According to RPBE//rev-vdW-DF2, CH-covered Rh(111) (1.01 nm² cell) has a mean energy of formation per adsorbate from CH₄(g) and H₂(g) at 1.0 per nm² of 1.02 eV, a mean energy of formation per adsorbate from CH₄(g) and H₂(g) at 4.0 per nm² of 1.06 eV, a mean energy of formation per adsorbate from CH₄(g) and H₂(g) at 6.0 per nm² of 1.10 eV, a mean energy of formation per adsorbate from CH₄(g) and H₂(g) at 7.9 per nm² of 1.15 eV, a mean energy of formation per adsorbate from CH₄(g) and H₂(g) at 9.9 per nm² of 1.31 eV and a mean energy of formation per adsorbate from CH₄(g) and H₂(g) at 11.9 per nm² of 1.45 eV.